Relaxed structures from a DFT study of these cases:
- bulk tetragonal (P4mm) PbTiO3; stress-free
- bulk cubic perovskite SrRuO3; stress-free
- bulk fcc Ag; stress-free
- a shorted capacitor of tetragonal (P4mm) PbTiO3 (001) on SrO-ended SrRuO3(001) and under Ag(001); 17 cation planes thick, ending in TiO2, cubic perovskite SrRuO3 and fcc Ag strained to fit the film, abrupt single-domain model

They can include metastable forms, forms that only their symmetry keeps from distorting, and reference structures, such as a clean host or a free molecule. Many lattices were held, and may come from another functional. Learned potentials proposed many of the starting structures, and made any amorphous part.

A periodic stack of film and electrode (10 Ag, 36 O, 8 Pb, 3 Ru, 4 Sr and 9 Ti atoms), relaxed in r2SCAN+rVV10 with its third lattice vector free:
70
Lattice="3.8785 0 0 0 3.8785 0 0 1.9393 60.3598" pbc="T T T"
Ti 1.939 1.939 1.723
O 0 1.939 1.961
O 1.939 3.879 1.961
Pb 0 3.879 3.656
O 1.939 1.939 3.961
Ti 1.939 1.939 5.778
O 0 1.939 6.023
O 1.939 3.879 6.025
Pb 0 3.879 7.719
O 1.939 1.939 8.027
Ti 1.939 1.939 9.842
O 0 1.939 10.089
O 1.939 3.879 10.089
Pb 0 3.879 11.785
O 1.939 1.939 12.093
Ti 1.939 1.939 13.909
O 0 1.939 14.155
O 1.939 3.879 14.155
Pb 0 3.879 15.85
O 1.939 1.939 16.158
Ti 1.939 1.939 17.973
O 0 1.939 18.219
O 1.939 3.879 18.219
Pb 0 3.879 19.914
O 1.939 1.939 20.22
Ti 1.939 1.939 22.036
O 0 1.939 22.283
O 1.939 3.879 22.284
Pb 0 3.879 23.982
O 1.939 1.939 24.283
Ti 1.939 1.939 26.095
O 0 1.939 26.356
O 1.939 3.879 26.356
Pb 0 3.879 28.085
O 1.939 1.939 28.337
Ti 1.939 1.939 30.12
O 0 1.939 30.427
O 1.939 3.879 30.418
Ag 0 1.939 32.693
Ag 1.939 3.879 32.688
Ag 1.939 1.939 34.833
Ag 0 3.879 34.846
Ag 0 1.939 37.036
Ag 1.939 3.879 37.035
Ag 1.939 1.939 39.21
Ag 0 3.879 39.215
Ag 0 1.939 41.206
Ag 1.939 3.879 41.673
O 1.939 3.879 44.056
Sr 0 1.939 44.336
O 1.939 1.939 46.112
O 0 3.879 46.113
Ru 1.939 3.879 46.076
O 1.939 3.879 48.147
Sr 0 1.939 48.151
Ru 1.939 3.879 50.138
O 1.939 1.939 50.166
O 0 3.879 50.165
Sr 0 1.939 52.101
O 1.939 3.879 52.18
Ru 1.939 3.879 54.156
O 1.939 1.939 54.259
O 0 3.879 54.258
Sr 0 1.939 55.97
O 1.939 3.879 56.241
Ti 1.939 3.879 58.043
O 1.939 1.939 58.232
O 0 3.879 58.233
Pb 0 1.939 59.965
O 1.939 3.879 60.259

A periodic stack of film and electrode (10 Ag, 36 O, 8 Pb, 3 Ru, 4 Sr and 9 Ti atoms), relaxed in r2SCAN+rVV10 with its third lattice vector free:
70
Lattice="3.8785 0 0 0 3.8785 0 0 1.9393 60.3706" pbc="T T T"
O 0 1.939 1.711
O 1.939 3.879 1.712
Ti 1.939 1.939 1.974
O 1.939 1.939 3.786
Pb 0 3.879 4.093
O 0 1.939 5.792
O 1.939 3.879 5.791
Ti 1.939 1.939 6.042
O 1.939 1.939 7.856
Pb 0 3.879 8.167
O 0 1.939 9.862
O 1.939 3.879 9.862
Ti 1.939 1.939 10.111
O 1.939 1.939 11.925
Pb 0 3.879 12.235
O 0 1.939 13.928
O 1.939 3.879 13.928
Ti 1.939 1.939 14.176
O 1.939 1.939 15.99
Pb 0 3.879 16.3
O 0 1.939 17.992
O 1.939 3.879 17.992
Ti 1.939 1.939 18.24
O 1.939 1.939 20.054
Pb 0 3.879 20.364
O 0 1.939 22.055
O 1.939 3.879 22.055
Ti 1.939 1.939 22.301
O 1.939 1.939 24.118
Pb 0 3.879 24.424
O 0 1.939 26.119
O 1.939 3.879 26.118
Ti 1.939 1.939 26.352
O 1.939 1.939 28.18
Pb 0 3.879 28.464
O 0 1.939 30.203
O 1.939 3.879 30.203
Ti 1.939 1.939 30.386
O 1.939 1.939 32.19
Sr 0 3.879 32.455
O 0 1.939 34.171
O 1.939 3.879 34.171
Ru 1.939 1.939 34.27
O 1.939 1.939 36.246
Sr 0 3.879 36.323
O 0 1.939 38.259
Ru 1.939 1.939 38.285
O 1.939 3.879 38.259
O 1.939 1.939 40.275
Sr 0 3.879 40.271
O 0 1.939 42.308
Ru 1.939 1.939 42.344
O 1.939 3.879 42.308
Sr 0 3.879 44.087
O 1.939 1.939 44.366
Ag 1.939 1.939 46.752
Ag 0 3.879 47.223
Ag 0 1.939 49.217
Ag 1.939 3.879 49.221
Ag 1.939 1.939 51.399
Ag 0 3.879 51.398
Ag 0 1.939 53.589
Ag 1.939 3.879 53.602
Ag 1.939 1.939 55.747
Ag 0 3.879 55.745
O 1.939 1.939 58.017
O 0 3.879 58.009
Ti 1.939 3.879 58.317
O 1.939 3.879 60.099
Pb 0 1.939 60.355
